{"compound": "intermetallic Ag3Au", "space_group": "P63/mmc, #194", "method": "r²SCAN+SOC", "formation energy [eV/atom]": -0.05}
{"compound": "Y4Co4SiGe3", "space_group": "I4mm, #107", "method": "LDA", "remark": "doubtful: it includes the strain energy of another functional's geometry", "formation energy [eV/atom]": -0.77}